Simulation summary

According to r2SCAN+rVV10, a C atom (bonded to 2 O and C, and to O of the surface) of intact adsorbed CF3COOH on Ir(111), with a quarter layer of O in fcc hollows (2×2) (coverage 0.98 per nm²) (remark: at best metastable, as a reacted form is lower; a bond of the surface opens) has a shortest bond length C-O of 1.33 Å, a longest bond length C-O of 1.63 Å, a bond length C-C of 1.55 Å, a bond length C-O (to the surface) of 1.32 Å and a height above the adsorbate-free surface's top heavy atom of 1.2 Å.
According to detailed balance with unit sticking on optB88-vdW//rev-vdW-DF2, SiI3N(C(CH3)(NCH3))(CH3) adsorbed on Si-terminated IrSi(011) (axes b < a < c) (remark: the same calculation in rev-vdW-DF2 missed its lab check on binding energies; a lower, chelated state may have been missed) has a log10 of the desorption rate constant in s⁻¹ (200 °C) of 3.9, a log10 of the desorption rate constant in s⁻¹ (300 °C) of 6.8 and a log10 of the desorption rate constant in s⁻¹ (400 °C) of 8.8.